Simulation summary

rhombohedral Rb2K2BeAs2 (space group R-3m, No. 166), at T = 300 K; r2SCAN+rVV10; median free path ℓ of the phonons that carry heat 10 nm; median group speed of heat-conducting phonon modes 1.6 km s⁻¹; median lifetime of heat-carrying phonons 5.7 ps
CaBi2Se4 (space group R-3m), at 300 K; r2SCAN+rVV10; median free path ℓ of the phonons that carry heat 24 nm; median group speed of heat-conducting phonon modes 1.5 km s⁻¹; median lifetime of heat-carrying phonons 16 ps
orthorhombic Ba2NbWN5 (space group Cmc2_1, No. 36), at T = 600 K; DFT-r2SCAN; median free path ℓ of the phonons that carry heat 7.1 nm; median group speed of heat-conducting phonon modes 2.2 km s⁻¹; median lifetime of heat-carrying phonons 3.4 ps
SrMgNi(PO4)2 (space group P-1), at 300 K; r2SCAN+U; median free path ℓ of the phonons that carry heat 26 nm; median group speed of heat-conducting phonon modes 3.3 km s⁻¹; median lifetime of heat-carrying phonons 6.5 ps